Computed values

Cr1 Ir2 (space group Cmcm) by PBEsol => density of states within about 0.2 eV of the Fermi level 0.699 states/eV per atom, shear modulus (Hill average) 208.5 GPa, Young's modulus (Hill average) 523.9 GPa, Poisson's ratio (Hill average) 0.257, longitudinal speed of sound in a polycrystal 5.881 km/s, transverse speed of sound in a polycrystal 3.366 km/s
ordered TiTa0.5Nb0.5C (space group P3m1) by r2SCAN => lattice constant a 3.087 Å, lattice constant c 19.72 Å
Fe1 Ga5 Ru4(110) surface (space group P4/mmm), film 4.2 angstroms in thickness by r2SCAN (remark: doubtful) => work function 4.68 eV
B2 VRu (space group Pm-3m), Ge_V, 1 out of 16 by r2SCAN (remark: doubtful) => lattice constant a 2.995 Å, mean distance from the doped site to its 8 nearest neighbours 2.564 Å, change in volume per atom 0.862 %
Cu1 K1 S1 (space group P63/mmc), Ag_K, 1 out of 8 by LDA (remark: doubtful: it includes the strain energy of another functional's geometry) => substitution energy 2.77 eV
L12 Ni3Ge, Ru_Ge, 1 out of 8 by SevenNet-0 (machine-learned potential) => substitution energy 1.40 eV
Al1 Ge1 Sc1 (space group P4/nmm), Hf_Sc, 1 out of 8 by revTPSS => density of states within about 0.4 eV of the Fermi level 0.466 states/eV per atom
ordered InSe0.5S0.5 (space group P1) by rev-vdW-DF2 => energy of mixing from InSe and InS in the C2/m structure 6.375 meV/atom
ordered Hf0.5Zr0.5NbN2(11-20) surface (space group P3m1), film 7.6 angstroms in thickness by PBEsol => surface energy 2.73 J/m2
Ag1 Au7 Hf1 (space group Fmm2) by PBEsol (remark: doubtful: the cell and its end members may not have kept one structure) => energy of mixing from HfAu8 and HfAg8 in the I4/mmm structure -14.68 meV/atom
Ir3 Ni1, film, in (100) orientation,, around 8 Å in thickness by r2SCAN => work function 5.48 eV
Al5 V1(10-10) surface (space group P6322), film 4.2 angstroms in thickness by PBEsol => surface energy 1.79 J/m2
FePd6Cu2 (space group Fmmm) by MACE-MPA-0 (machine-learned potential) => shear modulus (Hill average) 55.57 GPa, Young's modulus (Hill average) 148.9 GPa, Poisson's ratio (Hill average) 0.340, longitudinal speed of sound in a polycrystal 4.665 km/s, transverse speed of sound in a polycrystal 2.297 km/s, elastic Debye temperature 315.7 K
As1 B1 Ge1 Si1 (space group P-4) by r2SCAN => formation energy -0.03 eV/atom
Zr2PtGa2 (space group P4/mbm), (100) surface, 16.2 Å film by LDA (remark: doubtful: it includes the strain energy of another functional's geometry) => surface energy 2.23 J/m2
La5B2N4O2 (space group P-1), S substituting for O, 1 in 4 by r2SCAN => substitution energy 2.04 eV